Calculated properties

r²SCAN gives the (010) facet of MnP-type PdSi (6.9 Å film) (remark: doubtful: it includes the strain energy of another functional's geometry) a surface energy of 1.50 J/m².

PBEsol predicts that the (100) facet of MnP-type NiGe (7.9 Å film) (remark: doubtful: it includes the strain energy of another functional's geometry) has a surface energy of 2.13 J/m².